Simulation summary

Compound & Space group & Case & Functional & Remark & Theoretical band gap [eV] & experimental value \\
\hline
Zr$_3$CN & - & thin (0001)-oriented layer, thickness ≈ 10 Å, O substituted for the outermost C & PBE & - & 0.00 & - \\
wurtzite GaN & P63mc & (11-20) surface, 14.3 Å film & GLLB-SC & - & 3.35 & bulk GaN (wurtzite, P63mc): band gap = 3.4 eV (at Γ) \\
CsCl-type CsAu & Pm$\bar{3}$m & - & HSE06 & - & 1.19 & optical gap = 2.5 eV (strong excitonic absorption threshold, weaker absorption at lower energies, optical absorption) \\
ordered Sn$_{1.5}$Ge$_{0.5}$SiN$_4$ & Pm & - & HSE06@PBE & - & 2.41 & - \\
Ti2NbVO8 & C222 & - & WC & - & 0.00 & - \\
GaAs & R$\bar{3}$m & - & WC & doubtful: the gap is so narrow that the bands may be crossed or inverted & 0.10 & GaAs (phase not stated): band gap = 1.42 eV (298 K, direct, intrinsic) \\
ordered BeTe$_{0.5}$Se$_{0.5}$ & Cm & - & GW (G0W0 from PBE) & - & 2.93 & - \\
CdI$_2$ & - & freestanding sheet & HSE06 & - & 3.48 & - \\